Relaxed structures from a DFT study of these cases:
- a regular Si-Si bond with added H and OH near the interface of Si4O5N2 on Si(001)
- a regular Si-Si bond near the interface of Si4O5N2 on Si(001)

They can include metastable forms and reference structures, such as a clean host or a free molecule. Learned potentials proposed many of the starting structures, and made any amorphous part.

A periodic cell (H8N22O55Si154, charge +2), relaxed in r2SCAN:
239
Lattice="11.5491 0 0 0 11.5491 0 -0.5436 -0.5228 28.8671" pbc="T T T"
O 10.909 7.252 0.179
H 6.482 3.638 0.252
Si 9.253 3.771 0.401
O 0.375 11.333 0.351
O 3.286 11.309 0.362
Si 10.278 11.397 0.519
Si 2.306 3.542 0.603
Si 4.93 11.239 0.632
O 5.138 5.99 0.697
Si 4.561 7.501 0.679
Si 5.239 3.382 0.954
Si 9.452 7.418 0.988
Si 2.257 7.577 1.019
Si 1.83 11.342 1.144
Si 9.512 1.78 1.794
O 5.554 8.086 1.835
Si 1.764 5.504 2.01
Si 9.521 9.546 1.973
Si 5.502 1.462 2.128
Si 9.26 5.447 2.142
Si 1.839 1.846 2.228
Si 5.382 5.29 2.205
Si 5.509 9.657 2.325
Si 1.792 9.396 2.404
Si 7.572 1.708 3.28
Si 11.331 1.871 3.375
Si 11.318 5.509 3.351
Si 7.596 9.647 3.415
Si 7.362 5.601 3.463
Si 11.305 9.451 3.519
Si 3.7 1.726 3.617
Si 3.539 5.588 3.578
Si 3.652 9.559 3.765
Si 7.483 7.609 4.734
Si 7.574 -0.071 4.842
Si 7.478 3.638 4.76
Si 11.317 7.46 4.782
Si 11.343 11.451 4.779
Si 3.668 3.679 4.938
Si 11.345 3.699 4.852
Si 3.65 7.524 4.935
Si 3.629 11.451 5.061
Si 9.392 7.531 6.144
Si 9.466 -0.104 6.206
Si 1.71 3.674 6.238
Si 5.62 3.666 6.228
Si 9.398 3.691 6.173
Si 1.674 7.532 6.199
Si 5.617 7.551 6.203
Si 5.643 11.425 6.234
Si 1.644 -0.108 6.253
Si 9.407 5.623 7.545
Si 1.681 9.476 7.543
Si 9.438 9.476 7.517
Si 1.7 1.779 7.624
Si 5.605 1.765 7.61
Si 9.442 1.791 7.587
Si 1.72 5.619 7.584
Si 5.624 5.619 7.565
Si 5.6 9.48 7.564
Si 3.657 1.75 8.931
Si 3.675 5.631 8.921
Si 11.335 5.631 8.934
Si 3.628 9.491 8.874
Si 7.526 9.489 8.913
Si 11.337 9.491 8.919
Si 7.52 1.756 8.951
Si 11.345 1.776 8.974
Si 7.519 5.63 8.951
Si -0.184 -0.161 10.325
Si 3.645 -0.171 10.291
Si 7.514 -0.162 10.323
Si -0.184 3.696 10.301
Si 3.667 3.677 10.265
Si 7.51 3.683 10.277
Si -0.18 7.584 10.276
Si 3.647 7.592 10.258
Si 7.521 7.579 10.279
Si 9.425 3.643 11.622
Si 1.759 3.66 11.647
Si 5.585 3.685 11.632
Si 9.452 7.607 11.632
Si 5.574 7.659 11.613
Si 1.751 -0.173 11.7
Si 5.556 -0.164 11.668
Si 9.444 -0.157 11.688
Si 1.738 7.562 11.664
Si 9.476 5.614 12.841
Si 5.524 5.694 12.849
Si 5.557 1.76 13.018
Si 1.751 5.591 12.965
Si 1.743 1.754 13.063
Si 9.44 1.757 13.056
Si 1.8 9.46 13.091
Si 5.609 9.52 13.114
Si 9.444 9.492 13.077
Si 7.509 5.774 14.05
Si -0.219 5.437 14.258
Si 3.686 5.675 14.323
Si 7.478 1.72 14.39
Si 3.668 1.809 14.448
Si -0.161 9.419 14.412
Si -0.189 1.705 14.451
Si 3.71 9.459 14.54
Si 7.552 9.623 14.523
Si 7.321 3.856 15.287
Si -0.122 7.36 15.534
Si 7.526 7.547 15.595
Si -0.179 -0.238 15.818
Si 3.735 -0.102 15.828
Si -0.257 3.612 15.837
Si 3.611 3.804 15.752
Si 3.735 7.475 15.886
Si 7.624 -0.018 16.063
Si 9.065 3.852 16.76
Si 5.625 4.443 16.813
Si 9.488 7.073 16.79
Si 1.683 6.88 16.949
Si 1.749 0.168 17.046
H 1.722 1.666 17.041
Si 5.782 6.798 16.967
Si 1.708 4.366 17.088
Si 5.583 -0.045 17.329
N 9.29 5.418 17.419
Si 9.691 -0.041 17.5
O 8.303 2.748 17.775
O 1.364 7.848 18.239
O 5.366 10.1 18.208
O 6.049 3.948 18.349
N 5.657 1.338 18.439
N 9.777 7.622 18.419
O 10.247 1.119 18.547
O 6.293 6.961 18.517
O 9.485 10.221 18.461
Si 6.906 2.591 18.622
O 1.993 3.691 18.559
Si 9.706 5.995 18.963
Si 1.853 -0.065 19.387
Si 9.392 8.925 19.431
O 11.142 5.432 19.462
N 3.57 -0.115 19.618
O 3.42 8.654 19.56
Si 4.434 9.926 19.559
Si 1.812 8.365 19.703
Si 4.55 1.308 19.811
Si 7.143 7.051 19.904
N 1.055 1.474 19.965
Si 1.937 3.025 20.048
N 7.803 8.655 20.014
Si 10.877 1.316 20.056
O 7.418 2.318 20.12
N 8.492 5.912 20.137
N 1.194 9.981 20.075
N 3.497 2.51 20.588
O 1.364 7.088 20.684
O 7.57 -0.306 20.785
Si 0.453 5.688 20.826
O 10.377 9.011 20.767
O 5.421 9.694 20.815
O 10.606 -0.019 20.916
O 10.168 2.498 20.916
H 6.146 6.824 20.949
O 1.336 4.283 20.98
Si 7.027 9.744 21.067
Si 7.067 1.175 21.243
Si -0.103 10.181 21.194
N 5.386 1.143 21.354
Si 9.022 5.64 21.75
N 10.763 5.851 22.043
H 2.918 0.505 22.096
Si 3.901 1.593 22.093
O 8.634 4.15 22.241
Si 9.266 2.67 22.28
O 8.029 1.626 22.46
O 8.122 6.712 22.566
O 7.34 9.287 22.602
O 0.526 10.36 22.689
Si 7.247 7.835 23.319
O 5.652 7.468 23.364
O 10.182 2.447 23.591
O 3.977 2.01 23.668
H 1.317 4.72 23.719
Si 10.983 6.122 23.735
O 10.835 7.708 24.101
Si 1.014 10.874 24.172
N 0.875 5.398 24.326
O 3.221 8.148 24.314
O 2.519 -0.087 24.373
H 7.137 4.31 24.497
O 9.654 5.521 24.474
O 0.086 0.557 24.652
Si 4.696 7.558 24.661
Si 3.599 1 24.924
N 7.862 7.793 24.922
Si 10.521 1.662 24.952
N 7.05 5.119 25.098
N 0.874 9.483 25.148
H 7.88 1.814 25.337
Si 8.396 6.128 25.303
O 4.889 0.167 25.438
O 7.152 2.448 25.435
O 4.537 6.095 25.38
Si 10.92 8.725 25.364
Si 2.194 8.497 25.541
O 9.79 9.877 25.456
O 9.238 0.866 25.585
N 5.379 8.619 25.833
O 10.945 2.759 26.045
Si 1.397 5.518 25.97
Si 7.059 8.837 26.04
Si 5.705 5.241 26.133
N 7.266 10.561 26.063
O 3.097 1.928 26.156
O 1.825 7.059 26.193
Si 8.906 10.968 26.26
O 2.544 4.462 26.435
Si 5.864 -0.166 26.701
N 5.173 3.692 26.683
O 2.947 9.343 26.685
O 10.9 7.9 26.753
Si 6.568 2.676 26.925
N 8.878 6.147 26.942
Si 3.515 3.271 26.995
N 0.043 5.243 27.021
Si 4.434 9.022 27.192
Si -0.322 3.606 27.382
O 6.27 6.058 27.437
Si 10.473 6.487 27.433
O 6.199 1.2 27.508
O 7.468 8.387 27.555
Si 7.627 6.799 27.934
N 5.081 10.429 27.93
O 9.235 11.018 27.85
O 7.663 3.248 28.009
O 0.878 2.819 28.125
O 4.338 7.787 28.208
O 10.093 3.596 28.518
H 1.206 7.322 28.53
N 3.336 2.984 28.733

A periodic cell (H8N22O55Si154, charge +1, net moment 1 μB), relaxed in r2SCAN:
239
Lattice="11.5491 0 0 0 11.5491 0 -0.5436 -0.5228 28.8671" pbc="T T T"
O 10.891 7.243 0.151
O 0.394 11.328 0.307
O 3.293 11.304 0.328
Si 10.303 11.395 0.533
Si 9.288 3.782 0.619
O 5.159 5.973 0.587
Si 4.928 11.195 0.639
Si 2.179 3.548 0.721
Si 4.552 7.488 0.654
Si 5.107 3.284 1.019
Si 9.467 7.432 1.019
Si 2.257 7.563 1.025
Si 1.84 11.329 1.135
O 5.56 8.034 1.808
Si 9.595 1.753 1.86
Si 9.552 9.559 1.984
Si 5.537 1.388 2.127
Si 5.447 5.251 2.103
Si 1.79 5.517 2.063
Si 9.373 5.494 2.235
Si 1.853 1.796 2.264
Si 5.522 9.614 2.304
Si 1.815 9.402 2.393
Si 7.608 1.693 3.29
Si 7.394 5.577 3.445
Si 7.608 9.622 3.404
Si 11.377 1.834 3.453
Si 11.392 5.541 3.452
Si 11.339 9.431 3.535
Si 3.736 1.705 3.628
Si 3.632 5.581 3.551
Si 3.683 9.54 3.759
Si 7.494 7.587 4.727
Si 7.499 3.623 4.759
Si 11.349 7.48 4.837
Si 11.369 11.421 4.81
Si 7.584 11.452 4.838
Si 3.711 3.671 4.919
Si 11.381 3.686 4.885
Si 3.683 7.513 4.925
Si 3.65 11.431 5.062
Si 1.756 3.668 6.248
Si 5.644 3.656 6.235
Si 9.416 3.681 6.185
Si 1.721 7.522 6.222
Si 5.639 7.541 6.211
Si 9.402 7.514 6.159
Si 5.66 11.405 6.24
Si 9.479 11.42 6.212
Si 1.676 11.417 6.27
Si 9.442 9.461 7.531
Si 5.625 1.749 7.608
Si 1.726 1.766 7.624
Si 9.453 1.772 7.587
Si 1.746 5.61 7.598
Si 5.648 5.61 7.572
Si 9.417 5.612 7.56
Si 1.706 9.464 7.561
Si 5.619 9.467 7.575
Si 3.679 1.74 8.935
Si 3.698 5.621 8.934
Si 11.354 5.616 8.942
Si 3.648 9.482 8.889
Si 7.538 9.477 8.931
Si 11.354 9.475 8.924
Si 7.535 1.746 8.959
Si 11.365 1.766 8.97
Si 7.533 5.617 8.968
Si -0.177 -0.171 10.328
Si 3.658 -0.179 10.298
Si 7.523 -0.17 10.337
Si -0.177 3.682 10.307
Si 3.684 3.664 10.274
Si 7.52 3.668 10.29
Si -0.174 7.574 10.286
Si 3.66 7.585 10.271
Si 7.531 7.571 10.298
Si 1.77 3.649 11.645
Si 9.435 3.634 11.63
Si 5.596 3.675 11.642
Si 9.463 7.598 11.643
Si 5.582 7.652 11.625
Si 1.762 -0.179 11.699
Si 5.563 -0.169 11.675
Si 9.454 -0.162 11.697
Si 1.746 7.551 11.669
Si 9.479 5.604 12.852
Si 5.535 5.686 12.859
Si 5.561 1.75 13.029
Si 1.753 5.578 12.971
Si 1.744 1.748 13.069
Si 9.44 1.754 13.069
Si 1.8 9.456 13.092
Si 5.614 9.517 13.124
Si 9.448 9.488 13.087
Si 7.514 5.768 14.051
Si -0.216 5.429 14.257
Si 3.69 5.666 14.317
Si -0.185 1.706 14.449
Si 7.478 1.718 14.393
Si 3.671 1.808 14.445
Si -0.155 9.417 14.413
Si 3.71 9.456 14.537
Si 7.555 9.621 14.526
Si 7.324 3.853 15.294
Si -0.127 7.356 15.532
Si 7.525 7.544 15.597
Si -0.187 -0.235 15.82
Si 3.734 -0.103 15.825
Si -0.267 3.607 15.846
Si 3.606 3.801 15.755
Si 3.727 7.469 15.877
Si 7.623 -0.018 16.07
Si 9.062 3.851 16.756
Si 5.616 4.443 16.803
Si 9.484 7.076 16.775
Si 5.77 6.796 16.947
Si 1.68 6.869 16.933
Si 1.745 0.178 17.031
H 1.731 1.676 17.05
Si 1.698 4.365 17.074
Si 5.58 -0.043 17.316
N 9.278 5.422 17.419
Si 9.682 -0.035 17.491
O 8.299 2.756 17.794
O 1.366 7.832 18.237
O 5.355 10.109 18.215
N 5.651 1.341 18.442
O 6.032 3.957 18.353
N 9.776 7.625 18.416
O 6.263 6.974 18.512
O 9.491 10.23 18.469
O 10.23 1.115 18.564
Si 6.894 2.606 18.616
O 1.977 3.708 18.565
Si 9.695 6 18.948
Si 1.835 -0.057 19.362
Si 9.393 8.929 19.418
O 11.121 5.428 19.468
N 3.551 -0.107 19.627
O 3.41 8.659 19.577
Si 4.417 9.936 19.553
Si 1.801 8.366 19.69
Si 4.535 1.313 19.796
Si 7.127 7.069 19.877
N 1.038 1.482 19.97
Si 1.915 3.032 20.039
N 7.797 8.669 20
Si 10.861 1.316 20.063
O 7.386 2.351 20.13
N 8.475 5.932 20.129
N 1.177 9.982 20.05
N 3.48 2.519 20.584
O 1.346 7.095 20.689
O 7.559 -0.28 20.767
Si 0.44 5.692 20.818
O 10.364 9.012 20.771
O 5.41 9.708 20.813
O 10.609 -0.012 20.947
O 10.142 2.496 20.929
H 6.145 6.85 20.941
O 1.317 4.287 20.989
Si 7.017 9.768 21.031
Si 7.042 1.194 21.233
Si -0.104 10.177 21.18
N 5.363 1.144 21.354
Si 9.001 5.647 21.727
N 10.736 5.861 22.033
H 2.886 0.525 22.111
Si 3.878 1.604 22.073
O 8.601 4.165 22.239
Si 9.233 2.677 22.283
O 7.987 1.645 22.467
O 8.084 6.695 22.581
O 7.331 9.316 22.577
O 0.559 10.32 22.67
O 5.641 7.475 23.346
Si 7.236 7.872 23.282
O 10.137 2.483 23.604
O 3.97 2.028 23.658
Si 10.958 6.144 23.712
H 1.152 4.605 23.761
H 6.806 4.918 24.071
O 10.822 7.727 24.084
Si 1.007 10.875 24.146
N 0.837 5.396 24.31
O 3.188 8.157 24.3
O 2.518 -0.088 24.394
O 9.624 5.553 24.462
O 0.075 0.57 24.551
Si 4.67 7.601 24.626
Si 3.607 1.003 24.899
Si 10.506 1.659 24.938
N 7.84 7.831 24.891
N 7.018 5.127 25.042
N 0.853 9.496 25.151
O 4.51 6.096 25.321
Si 8.387 6.196 25.277
O 4.915 0.215 25.426
Si 10.896 8.74 25.356
Si 2.157 8.491 25.537
O 9.755 9.87 25.471
O 9.287 0.865 25.627
H 7.536 3.638 25.551
N 5.366 8.623 25.812
O -0.481 2.74 25.995
O 7.491 2.783 26.044
Si 1.316 5.505 25.963
Si 7.048 8.876 26.025
O 3.146 1.955 26.14
Si 5.694 5.345 26.108
N 7.257 10.591 26.061
O 1.784 7.039 26.162
Si 8.906 11 26.279
O 2.474 4.448 26.438
Si 5.862 -0.148 26.706
O 10.877 7.881 26.724
O 2.929 9.32 26.674
N 8.832 6.158 26.914
N 5.115 3.861 27.027
N -0.028 5.215 27.012
Si 3.345 3.245 27.083
Si 4.421 9.027 27.183
Si 6.594 2.743 27.354
Si -0.441 3.577 27.369
O 6.289 6.087 27.404
Si 10.439 6.48 27.416
O 6.163 1.215 27.544
O 7.454 8.409 27.536
H 5.064 4.372 27.943
N 5.07 10.432 27.904
O 9.2 11.003 27.876
Si 7.639 6.841 27.955
O 9.756 3.518 28.234
O 4.346 7.769 28.172
O 0.674 2.852 28.279
H 1.203 7.269 28.529
O 7.274 3.302 28.706
N 3.191 2.958 28.77

A periodic cell (H8N22O55Si154), relaxed in r2SCAN:
239
Lattice="11.5491 0 0 0 11.5491 0 -0.5436 -0.5228 28.8671" pbc="T T T"
O 10.794 7.276 0.098
O 0.444 11.264 0.269
O 3.333 11.278 0.347
O 8.104 3.053 0.518
Si 10.355 11.356 0.52
O 5.225 6.02 0.566
Si 4.58 7.51 0.65
Si 4.978 11.23 0.635
Si 5.287 3.321 0.686
Si 2.233 3.543 0.679
Si 9.58 3.617 0.913
Si 9.38 7.377 0.978
Si 2.283 7.532 1.026
Si 1.873 11.295 1.127
O 5.578 8.057 1.813
Si 5.615 1.488 2.044
Si 5.536 5.202 2.016
Si 9.556 9.51 1.959
Si 9.85 1.612 2.06
Si 1.839 5.486 2.068
Si 1.929 1.773 2.241
Si 9.447 5.492 2.296
Si 5.566 9.638 2.298
Si 1.849 9.373 2.393
Si 7.699 1.659 3.276
Si 7.437 5.554 3.443
Si 7.644 9.613 3.413
Si 3.722 5.527 3.507
Si 11.465 5.535 3.489
Si 11.366 9.391 3.521
Si 0.019 1.732 3.598
Si 3.832 1.694 3.581
Si 3.727 9.522 3.748
Si 7.559 3.59 4.746
Si 7.54 7.566 4.722
Si 7.636 11.442 4.844
Si 3.769 3.641 4.905
Si 11.452 3.664 4.911
Si 3.756 7.474 4.887
Si 11.416 7.464 4.859
Si -0.078 11.328 4.884
Si 3.722 11.425 5.033
Si 5.702 3.63 6.223
Si 9.469 3.66 6.184
Si 1.803 7.501 6.215
Si 5.69 7.521 6.206
Si 9.451 7.495 6.157
Si 5.714 11.383 6.239
Si 9.534 11.395 6.218
Si 1.827 3.656 6.259
Si 1.781 11.37 6.302
Si 9.49 9.438 7.534
Si 1.781 1.745 7.624
Si 5.669 1.73 7.605
Si 9.501 1.753 7.587
Si 1.808 5.596 7.602
Si 5.696 5.587 7.563
Si 9.464 5.593 7.557
Si 1.796 9.425 7.581
Si 5.665 9.445 7.574
Si 3.727 1.724 8.938
Si -0.146 5.604 8.935
Si 3.753 5.606 8.939
Si -0.137 9.457 8.912
Si 3.715 9.455 8.915
Si 7.583 9.459 8.931
Si 7.578 1.729 8.955
Si -0.136 1.75 8.964
Si 7.577 5.6 8.963
Si -0.135 -0.186 10.318
Si 7.56 -0.185 10.334
Si 3.725 3.649 10.274
Si -0.137 3.668 10.298
Si 7.556 3.653 10.286
Si -0.132 7.562 10.281
Si 3.71 7.562 10.287
Si 7.568 7.553 10.297
Si 3.699 11.356 10.302
Si 1.804 3.639 11.64
Si 9.473 3.623 11.621
Si 5.633 3.662 11.642
Si 5.625 7.637 11.636
Si 9.502 7.589 11.637
Si 1.796 -0.188 11.695
Si 5.599 -0.178 11.676
Si 9.493 -0.172 11.688
Si 1.782 7.541 11.668
Si 9.512 5.594 12.843
Si 5.566 5.671 12.862
Si 5.587 1.739 13.029
Si 1.778 5.567 12.965
Si 1.769 1.741 13.064
Si 9.469 1.744 13.061
Si 1.825 9.45 13.087
Si 5.642 9.511 13.125
Si 9.477 9.482 13.082
Si 7.548 5.758 14.041
Si -0.19 5.424 14.255
Si 3.709 5.659 14.31
Si -0.161 1.705 14.445
Si 7.503 1.71 14.386
Si 3.69 1.803 14.443
Si -0.13 9.416 14.41
Si 3.73 9.457 14.532
Si 7.58 9.624 14.521
Si 7.34 3.844 15.281
Si -0.111 7.355 15.527
Si 7.543 7.543 15.574
Si -0.175 -0.233 15.816
Si 3.739 -0.105 15.827
Si -0.255 3.605 15.846
Si 3.613 3.799 15.752
Si 3.732 7.468 15.861
Si 7.629 -0.017 16.073
Si 9.066 3.848 16.75
Si 5.625 4.447 16.781
Si 9.493 7.077 16.759
Si 5.775 6.801 16.91
Si 1.691 6.876 16.936
Si 1.75 0.176 17.037
H 1.744 1.675 17.051
Si 1.706 4.369 17.077
Si 5.577 -0.034 17.323
N 9.274 5.425 17.396
Si 9.687 -0.025 17.481
O 8.294 2.764 17.793
O 1.379 7.851 18.23
O 5.343 10.119 18.219
O 6.031 3.973 18.337
N 5.64 1.356 18.441
N 9.77 7.629 18.4
O 9.506 10.234 18.45
O 10.224 1.134 18.55
O 6.248 6.999 18.471
Si 6.886 2.62 18.612
O 1.975 3.713 18.567
Si 9.669 6.004 18.933
Si 1.823 -0.049 19.373
O 11.095 5.427 19.448
Si 9.384 8.934 19.399
N 3.541 -0.095 19.626
O 3.4 8.675 19.598
Si 4.41 9.949 19.564
Si 1.788 8.378 19.697
Si 4.521 1.33 19.799
Si 7.098 7.092 19.846
N 1.021 1.491 19.971
Si 1.896 3.044 20.046
N 7.781 8.689 19.963
Si 10.842 1.329 20.058
O 7.371 2.376 20.127
N 8.428 5.936 20.088
N 1.162 9.993 20.062
N 3.459 2.529 20.587
O 7.549 -0.252 20.727
O 1.314 7.102 20.677
Si 0.395 5.705 20.81
O 10.347 9.018 20.756
O 5.414 9.73 20.814
O 10.572 -0.009 20.915
O 10.13 2.503 20.936
H 6.096 6.881 20.889
O 1.276 4.298 20.982
Si 7.025 9.792 21.014
Si 7.028 1.211 21.224
Si -0.135 10.19 21.18
N 5.351 1.163 21.351
Si 8.934 5.666 21.698
N 10.665 5.903 21.986
H 2.889 0.509 22.094
Si 3.86 1.606 22.08
O 8.559 4.174 22.201
Si 9.21 2.697 22.285
O 7.971 1.652 22.46
O 7.997 6.722 22.514
O 7.388 9.356 22.547
O 0.492 10.366 22.675
O 5.572 7.657 23.251
Si 7.191 7.913 23.253
O 10.094 2.515 23.622
O 3.927 2.034 23.654
Si 10.851 6.214 23.667
H 0.959 4.618 23.763
H 6.832 4.689 24.036
O 10.717 7.797 24.026
Si 0.933 10.907 24.163
N 0.723 5.474 24.25
O 3.112 8.267 24.26
O 2.447 -0.066 24.364
O 9.527 5.587 24.392
Si 4.604 7.698 24.546
O -0.021 0.583 24.6
Si 3.536 1.016 24.905
N 7.751 7.8 24.866
Si 10.413 1.685 24.975
N 6.933 5.043 24.979
O 4.445 6.173 25.112
N 0.781 9.519 25.148
Si 8.26 6.137 25.236
Si 10.816 8.775 25.328
O 4.856 0.239 25.42
O 9.711 9.934 25.449
Si 2.095 8.521 25.523
O 9.138 0.928 25.625
N 5.293 8.668 25.783
Si 1.176 5.543 25.909
Si 5.537 5.322 25.957
Si 6.984 8.848 26.013
N 7.224 10.549 26.022
O 2.986 1.931 26.114
O 10.937 2.751 26.057
O 1.716 7.057 26.119
H 7.31 3.705 26.221
O 2.199 4.371 26.3
Si 8.84 11.028 26.285
Si 5.863 -0.137 26.655
N 4.772 4.009 26.739
O 10.783 7.887 26.67
O 2.862 9.333 26.68
N 8.735 6.152 26.865
Si 3.226 3.303 26.956
N -0.137 5.246 26.99
O 7.467 3.546 27.164
O 6.154 6.141 27.226
Si 4.37 9.076 27.165
O 6.437 1.179 27.349
Si -0.471 3.607 27.417
Si 10.32 6.495 27.368
O 7.383 8.382 27.528
H 4.95 4.357 27.688
Si 7.503 6.781 27.886
N 5.047 10.482 27.873
O 9.204 11.026 27.879
Si 6.562 2.602 28.103
O 0.711 2.882 28.248
O 4.323 7.851 28.198
O 9.835 3.539 28.434
H 1.183 7.216 28.543
N 3.205 2.994 28.688

A periodic cell (H8N22O55Si154), relaxed in r2SCAN:
239
Lattice="11.5491 0 0 0 11.5491 0 -0.5436 -0.5228 28.8671" pbc="T T T"
O 10.876 7.242 0.128
O 3.291 11.33 0.325
O 0.387 11.356 0.31
Si 10.292 11.416 0.503
Si 9.284 3.839 0.608
O 5.189 6.023 0.606
Si 4.932 11.254 0.628
Si 2.194 3.57 0.663
Si 4.576 7.522 0.661
Si 5.097 3.295 0.95
Si 9.443 7.427 0.979
Si 2.271 7.584 1.008
Si 1.837 11.356 1.128
Si 9.555 1.782 1.827
O 5.523 8.07 1.87
Si 9.541 9.563 1.946
Si 1.789 5.532 2.032
Si 5.481 5.264 2.072
Si 5.442 1.431 2.191
Si 1.837 1.831 2.246
Si 9.386 5.522 2.247
Si 5.517 9.668 2.297
Si 1.812 9.42 2.376
Si 7.566 1.722 3.273
Si 11.346 1.855 3.421
Si 7.401 5.603 3.443
Si 11.404 5.566 3.445
Si 7.608 9.65 3.387
Si 3.641 5.57 3.522
Si 11.327 9.447 3.507
Si 3.665 1.707 3.679
Si 3.672 9.57 3.75
Si 7.491 7.615 4.716
Si 7.571 -0.069 4.822
Si 7.487 3.644 4.752
Si 11.348 7.504 4.825
Si 11.352 11.44 4.785
Si 3.686 3.69 4.93
Si 11.368 3.702 4.867
Si 3.685 7.52 4.889
Si 3.615 11.432 5.088
Si 9.398 7.536 6.147
Si 9.465 -0.108 6.197
Si 1.732 3.686 6.249
Si 5.632 3.673 6.229
Si 9.406 3.7 6.175
Si 1.723 7.538 6.203
Si 5.63 7.558 6.194
Si 5.647 11.421 6.232
Si 1.64 11.426 6.277
Si 9.408 5.631 7.55
Si 9.433 9.481 7.52
Si 1.709 1.781 7.623
Si 5.614 1.765 7.602
Si 9.445 1.791 7.578
Si 1.731 5.631 7.59
Si 5.638 5.629 7.562
Si 1.692 9.472 7.558
Si 5.607 9.481 7.565
Si 3.667 1.754 8.928
Si 3.686 5.637 8.925
Si 11.341 5.636 8.937
Si 3.637 9.498 8.883
Si 7.528 9.492 8.921
Si 11.341 9.486 8.921
Si 7.526 1.761 8.951
Si 11.352 1.782 8.97
Si 7.522 5.634 8.958
Si -0.187 -0.158 10.323
Si 3.648 -0.165 10.293
Si 7.513 -0.156 10.329
Si -0.188 3.7 10.303
Si 3.674 3.68 10.267
Si 7.511 3.685 10.283
Si -0.188 7.589 10.287
Si 3.649 7.599 10.265
Si 7.521 7.586 10.291
Si 9.424 3.649 11.626
Si 1.76 3.664 11.641
Si 5.587 3.69 11.636
Si 9.45 7.611 11.642
Si 5.572 7.666 11.619
Si 1.752 -0.166 11.696
Si 5.554 -0.155 11.671
Si 9.445 -0.149 11.693
Si 1.736 7.565 11.664
Si 9.469 5.618 12.852
Si 5.527 5.7 12.855
Si 5.553 1.764 13.025
Si 1.744 5.592 12.969
Si 1.735 1.763 13.065
Si 9.432 1.767 13.064
Si 1.792 9.469 13.089
Si 5.605 9.53 13.12
Si 9.437 9.501 13.086
Si 7.505 5.781 14.051
Si -0.224 5.442 14.256
Si 3.682 5.681 14.315
Si -0.194 1.717 14.447
Si 7.47 1.731 14.39
Si 3.662 1.82 14.442
Si -0.163 9.428 14.409
Si 3.702 9.468 14.536
Si 7.545 9.633 14.525
Si 7.316 3.865 15.293
Si -0.135 7.368 15.532
Si 7.519 7.556 15.599
Si -0.194 -0.226 15.817
Si 3.724 -0.09 15.824
Si -0.275 3.618 15.845
Si 3.598 3.815 15.753
Si 3.722 7.481 15.88
Si 7.613 -0.006 16.069
Si 9.054 3.863 16.757
Si 5.609 4.454 16.803
Si 9.479 7.088 16.78
Si 1.673 6.884 16.935
Si 1.737 0.182 17.034
H 1.719 1.68 17.049
Si 5.768 6.807 16.953
Si 1.692 4.376 17.076
Si 5.57 -0.03 17.317
N 9.275 5.434 17.417
Si 9.675 -0.029 17.489
O 8.29 2.766 17.79
O 1.357 7.852 18.233
O 5.346 10.116 18.205
N 5.642 1.35 18.443
O 6.025 3.964 18.351
N 9.772 7.636 18.418
O 6.269 6.981 18.512
O 9.483 10.236 18.464
O 10.229 1.123 18.554
Si 6.886 2.613 18.618
O 1.977 3.71 18.559
Si 9.692 6.009 18.951
Si 1.832 -0.051 19.369
Si 9.386 8.939 19.424
O 11.124 5.44 19.459
N 3.548 -0.1 19.621
O 3.405 8.669 19.565
Si 4.414 9.943 19.55
Si 1.796 8.376 19.692
Si 4.53 1.321 19.807
Si 7.128 7.073 19.887
N 1.035 1.489 19.963
Si 1.915 3.038 20.039
N 7.792 8.678 20.001
Si 10.857 1.325 20.058
O 7.38 2.352 20.127
N 8.474 5.933 20.126
N 1.175 9.992 20.059
N 3.474 2.525 20.585
O 1.346 7.101 20.68
O 7.551 -0.276 20.773
Si 0.436 5.699 20.818
O 10.364 9.026 20.771
O 5.406 9.715 20.804
O 10.604 -0.004 20.938
O 10.134 2.507 20.908
H 6.135 6.851 20.938
O 1.315 4.294 20.979
Si 7.012 9.77 21.045
Si 7.038 1.2 21.24
Si -0.107 10.19 21.194
N 5.358 1.155 21.36
Si 8.999 5.662 21.736
N 10.74 5.863 22.029
H 2.888 0.523 22.101
Si 3.87 1.611 22.089
O 8.604 4.173 22.23
Si 9.238 2.689 22.275
O 7.991 1.656 22.462
O 8.096 6.741 22.545
O 7.319 9.317 22.582
O 0.55 10.344 22.681
Si 7.216 7.867 23.295
O 5.621 7.505 23.352
O 10.165 2.48 23.574
O 3.939 2.046 23.661
Si 10.963 6.141 23.717
H 1.178 4.618 23.763
O 10.841 7.729 24.068
Si 1.015 10.886 24.167
H 7.083 4.411 24.344
N 0.847 5.401 24.313
O 3.197 8.169 24.318
O 2.525 -0.081 24.395
O 9.617 5.555 24.44
O 0.084 0.583 24.576
Si 4.671 7.578 24.658
Si 3.593 1.031 24.929
Si 10.49 1.661 24.927
N 7.847 7.831 24.889
N 6.975 5.2 24.965
Si 8.346 6.175 25.245
N 0.862 9.5 25.158
Si 10.905 8.737 25.344
O 4.926 0.249 25.408
O 4.487 6.101 25.353
O 9.777 9.877 25.441
O 9.25 0.852 25.552
Si 2.174 8.502 25.553
N 5.366 8.636 25.824
O 11.002 2.752 25.996
Si 1.356 5.509 25.965
Si 7.05 8.853 26.028
N 7.269 10.558 26.029
Si 5.67 5.237 26.074
O 3.09 1.944 26.17
O 7.804 3.012 26.202
O 1.784 7.054 26.175
Si 8.904 10.994 26.24
H 8.355 3.787 26.345
O 2.507 4.456 26.424
Si 5.917 -0.106 26.659
N 5.17 3.701 26.719
O 10.86 7.874 26.708
O 2.936 9.336 26.697
N 8.831 6.117 26.888
Si 3.486 3.288 27.027
N -0.002 5.218 27.008
Si 4.443 9.085 27.188
Si 6.618 2.857 27.303
O 6.435 1.246 27.355
Si -0.415 3.585 27.365
O 6.256 6.071 27.352
Si 10.43 6.466 27.392
O 7.47 8.376 27.532
O 9.223 11.014 27.835
Si 7.602 6.784 27.913
N 5.083 10.523 27.889
O 4.4 7.872 28.236
O 0.679 2.809 28.251
O 9.818 3.578 28.284
H 1.194 7.29 28.522
N 3.198 3.016 28.741
O 7.319 3.456 28.68
H 5.563 2.438 28.856
